Computed values

1. wurtzite GaN (P63mc), Ge on Ga's site next to interstitial F, charge 0, Cs symmetry, local vibrational mode: the 3rd highest of 8 found about its light atoms, mostly of atoms other than the defect's F: DFT-r2SCAN (remark: further local modes may be missing) mode kinetic energy fraction on N at 2.31 Å from the defect's F 0.48, mode kinetic energy fraction on N at 2.30 Å from the defect's F 0.30, fractional contribution of the defect's fluorine atom to the kinetic energy of the mode 0.09
2. a-InGaZnO (In:Ga:Zn = 4:1:1), O atom (bonded to 2 In and 1 Ga; 2.10 Å from the defect) at interstitial H (charge -1; as a hydroxyl; nearest metals Zn at 2.4 Å, In at 2.7 Å, In at 3.1 Å, Ga at 3.1 Å and Ga at 3.2 Å): DFT-r2SCAN (remark: such values missed their lab check; a learned potential made the glass; it may ionize in a larger cell; metals trap two of the electrons, and in HSE06 such forms are almost never as stable as charge +1; includes a lasting rearrangement of the glass) C_Q(¹⁷O) 3.41 MHz, quadrupolar asymmetry parameter ηQ 0.30
3. Ga dangling bond (backed by two As and one O) with Zn in place of the Ga near the interface of Al2O3 on cation-terminated In0.5Ga0.5As(001), In₀.₅Ga₀.₅As side, 0.4 Å from interface 1, i.e. the upper (001) face of In₀.₅Ga₀.₅As with cation termination meeting Al₂O₃: DFT-HSE06 (remark: one site in one model) M_tot (spin) for charge state 0 0.00 μB, closest-neighbor bond length of the Zn atom, to O, charge state 0 1.908 angstrom, net atomic charge on the Zn atom from IAO population analysis, charge state 0 1.29 e
4. α-Al2O3 (R-3c), Ga on Al's site next to Mg on Al's site, charge 0, spin 1/2, about C1 symmetry, nucleus: O with 3 Al at 1.86 to 1.95 Å and 1 Ga at 2.08 Å, 2.54 Å from the atom with the most spin: DFT-HSE06 ¹⁷O principal hyperfine coupling constant (smallest in magnitude) 1.98 MHz, intermediate-magnitude principal value of the ¹⁷O hyperfine tensor 2.17 MHz, ¹⁷O A-tensor eigenvalue of largest magnitude -25.3 MHz, core-polarisation term of the isotropic ¹⁷O HFCC 7.29 MHz
5. Zn substituting for W in amorphous Ru₄₆W₂₈N₂₆, arithmetic mean over sites: PBEsol on r2SCAN geometries (remark: not checked against measurements; a learned potential made the glass; other atoms move most in some hops; some hops end in hardly any well; only 2 sites gave a value; sites were chosen for an easy hop of the host's atom) ΔE‡ for the hop into a neighboring W vacancy 0.68 eV
6. amorphous indium zinc oxide with an atomic In:Zn ratio of 1:5, O atom (neighbours Zn at 1.89 Å (which has 3 O), Zn at 1.95 Å (4 O), Zn at 2.10 Å (5 O), In at 2.19 Å (5 O)), defect-free, melt-quenched sample 6: DFT-r2SCAN (remark: not checked against measurements; a learned potential made the glass) O 1s binding energy shift in the initial-state approximation, relative to the O mean in the pristine film 0.04 eV
7. amorphous In-Ga-Zn oxide (In:Ga:Zn = 2:3:1), Ga atom (with a share of the trapped electrons; neighbours O at 1.87, 1.87 and 1.88 Å; nearest metal Ga at 2.44 Å; 1.56 Å from the defect) at an O vacancy (charge 0; the missing O was bonded to 2 Ga and 1 Zn; nearest metals Ga at 1.6 Å, Ga at 1.7 Å, Zn at 2.7 Å, Ga at 3.4 Å and Zn at 3.5 Å): r2SCAN ΔSCF (remark: not checked against measurements; a learned potential made the glass) ΔEB(Ga 2p) with respect to the pristine-film Ga average -0.21 eV
8. N1 V1 (P6̄m2), vacancy-mediated migration of Au, V-site substitutional–vacancy pair, vacancy also on the V site: DFT-r2SCAN (remark: not checked against measurements; a structure wasn't relaxed in its final electronic state; activation energies built on it missed their lab check) Em in the (001) plane 3.05 eV, upper bound on the barrier to 3D long-range migration, Em 3.16 eV, peak energy of the highest impurity–vacancy exchange step, measured from the most strongly bound impurity–vacancy pair 2.46 eV
9. Bi at the bcc Mo Σ9 (221)[11̄0] symmetric tilt GB, solute on the roomiest Mo site, 0.89 nm² of boundary per solute atom: DFT-r2SCAN (remark: this method missed its lab check) E_seg relative to a substitutional site in bulk Mo (negative if bound) -1.93 eV
10. reaction Ni(CH2CHCH2)(Cp)* → Ni(cyclo[CCHCHCHCH])(CH2CHCH2)* + H* on Ni-terminated δ-Ni2Si(100) (axes b < a < c) precovered with 3.8 Cl per nm², periodic surface cell of 1.05 square nanometres: optB88-vdW//rev-vdW-DF2 (remark: the same calculation in rev-vdW-DF2 missed its lab check on clean surfaces' barriers; the layer rearranges into a higher form than its reference, and a lower one may exist; it binds differently on the clean surface) difference in gas-referenced transition-state energy between the covered and clean surfaces (covered − clean) 0.67 eV
11. one scandium atom on an unsupported 1T-phase HfS₂ monolayer with one sulfur vacancy on the upper side: r2SCAN+rVV10 (remark: this method missed its lab check; a site away from the opening is lower) E_bind at the most favourable binding site, free-atom reference, positive when bound 4.32 eV, most favourable site energy per Sc atom relative to bulk Sc -0.13 eV, energy of the most strongly bound site measured from the adatom state on the pristine sheet -0.07 eV
12. sphalerite (ZnS), H interstitial (Hᵢ), charge +1, C3v symmetry, local vibrational mode: the 2nd highest of 4 found about its light atoms, a bend or wag of H across its bond to S, 2-fold degenerate: DFT-r2SCAN fractional contribution of the defect's hydrogen atom to the kinetic energy of the mode 0.70, mode kinetic energy fraction on S at 1.34 Å from the defect's H 0.12, kinetic energy fraction of the mode localized on a Zn atom near the defect 0.04
13. amorphous indium zinc oxide with an atomic In:Zn ratio of 1:1, H atom (of a hydroxyl; nearest O at 1.009 and 1.62 Å; its O has Zn at 2.00 Å (which has 4 O), In at 2.20 Å (5 O), In at 2.22 Å (5 O)) at an O vacancy holding two H (charge +2; as one H on metal and a hydroxyl; the missing O was bonded to 2 In and 2 Zn; nearest metals Zn at 1.9 Å, In at 2.1 Å, Zn at 2.6 Å, In at 3.0 Å and In at 3.6 Å): DFT-r2SCAN (remark: such values missed their lab check, which had only other elements; a learned potential made the glass) ²H quadrupole coupling constant C_Q 0.169 MHz, quadrupolar asymmetry parameter ηQ 0.02
14. IrO2 (P42/mnm), Sn migration by the interstitial mechanism: optB86b-vdW on r2SCAN geometries (remark: not checked against measurements) migration barrier Em (∥ [001]) 0.85 eV, barrier to long-range 3D migration 1.83 eV, transition-state solution energy of Sn, highest saddle, vs. elemental bulk Sn 5.28 eV, relative energy of the true interstitial configuration, referenced to the most stable configuration with the atom on a host site 0.01 eV, activation energy for migration as a true interstitial, with no stop on a host atom's site 0.84 eV
15. single interstitial K atom in a-W₃₉Si₂₃N₃₈, relaxed from the largest voids, site-averaged: RPBE on r2SCAN geometries (remark: the same calculation in r2SCAN missed its lab check; a learned potential made the glass; other atoms move most in some hops; the glass settled further at some sites; single hops understate the barrier to diffusion) lowest barrier for a single hop 2.55 eV, solution energy at the easiest hop's saddle against bulk K 3.69 eV
16. a-InGaZnO (In:Ga:Zn = 1:2:1), Ga atom (bonded to 4 O; 3.65 Å from the defect) at an O vacancy (charge +2; the missing O was bonded to 1 In, 1 Ga and 1 Zn; nearest metals Zn at 2.5 Å, In at 2.8 Å, Ga at 2.9 Å, Ga at 3.2 Å and Zn at 3.3 Å): HSE06 on r2SCAN geometries (remark: such values missed their lab check; a learned potential made the glass; the sign means little, as η is near 1) NQCC C_Q for Ga-71 26.0 MHz
17. baddeleyite-type HfO₂, La–Sn complex (LaHf–SnHf), charge 0, spin 1/2, about C1 symmetry, nucleus: Hf with 7 O at 2.03 to 2.21 Å, 2.18 Å from the atom with the most spin: DFT-HSE06 (remark: the isotropic part lacks core polarization) smallest-magnitude principal value of the ¹⁷⁷Hf hyperfine tensor -9.55 MHz, ¹⁷⁷Hf principal hyperfine coupling constant (middle by magnitude) -10.0 MHz, principal component of A(¹⁷⁷Hf) with the largest absolute value -11.4 MHz
18. α-cristobalite SiO₂(101) with a single-silanol density of 4.9 nm⁻², band of the rock of CH3 bonded to Ga (mixed with the motion of the slab's own bonds; 4 modes per cell) at the reacting site after the step O-SiMe3* + GaMe3 → O-GaMe2* + SiMe4 (earlier: SiMe3(NMe2) binds at O-H and loses NMe2 as HNMe2), slab model with a cell area of 1.6 nm²: r2SCAN+rVV10 (remark: the product may have lower forms; less sure, as it couples to atoms that were held) fraction of the band's vibrational character from the assigned motion 64 %
19. amorphous indium zinc oxide with an atomic In:Zn ratio of 1:3, O atom (bonded to 4 Zn; 2.81 Å from the defect) at an O vacancy with one H 3.2 Å away (charge -1; as H on metal; the missing O was bonded to 4 Zn; the metals nearest to the vacant site are Zn at 1.5 Å, Zn at 1.6 Å, Zn at 2.0 Å, Zn at 2.7 Å and Zn at 3.2 Å): LAK on r2SCAN geometries (remark: such values missed their lab check; a learned potential made the glass; it may ionize in a larger cell; metals trap two of the electrons, and in HSE06 such forms are almost never as stable as charge +1) C_Q(¹⁷O) -0.84 MHz
20. amorphous Ga-Zn oxide (Ga:Zn = 2:1), O atom (bonded to 2 Ga at 1.80 to 1.81 Å), defect-free, quenched sample 3: DFT-r2SCAN (remark: such values missed their lab check; a learned potential made the glass) C_Q(¹⁷O) -6.52 MHz, quadrupolar asymmetry parameter ηQ 0.43
21. near-interface dangling-bond defect on a C atom bonded to three Si atoms, in SiO₂ on the polar (0001)/(000-1) surfaces of 4H-SiC, 0.8 Å into the 4H-SiC from interface 2, the C face, (000-1), of 4H-SiC against SiO2, total charge 0, reaction: C-H + HF → C-F + H2: RPBE (remark: one path at one site in one model; an end point may not be fully relaxed; not checked against measurements) energy of the initial state with respect to a lone neutral passivated site and a free HF molecule 0.25 eV, E(TS) w.r.t. isolated passivated site (q = 0) + gas-phase HF 5.39 eV, final-state energy EFS measured from the neutral passivated site and gas-phase HF at infinite separation 2.40 eV, ΔE_rxn (separated reactants → separated products) 2.04 eV
22. otherwise adsorbate-free InAs(110) surface, reaction Cl* + H* → HCl(g) (recombinative desorption) at two bonded surface atoms (In-Cl and As-H), 1.57 nm² simulation cell: RPBE//r2SCAN+rVV10 (remark: not checked against measurements) ΔE_rxn (separated products) 0.68 eV, surface reaction energy excluding product desorption 0.74 eV, desorption energy of the volatile product -0.06 eV
23. diamond cubic Si, Ga–Te complex (GaSi–TeSi), charge 0, spin 1/2, about C3v symmetry, nucleus: Te with 3 Si at 2.61 to 2.62 Å and 1 Ga at 2.72 Å, part of the defect, 2.61 Å from the atom with the most spin: DD-PBE0 on HSE06 geometries (remark: the cell is far too small for this state; sensitive to the k-mesh) net spin within the atom's Voronoi cell 0.025 electrons
24. the reaction Ru(dmpd)2* → Ru(CH3C(CH2)CHC(CH2)CH2)(dmpd)* + H* on Ru(10-15) precovered with 11.8 H per nm², 1.69 nm² cell, dmpd: 2,4-dimethylpentadienyl: optB88-vdW//rev-vdW-DF2 (remark: the same calculation in rev-vdW-DF2 missed its lab check on clean surfaces' barriers; an adsorbed state may be short-lived) forward activation barrier from the adsorbed reactant 0.87 eV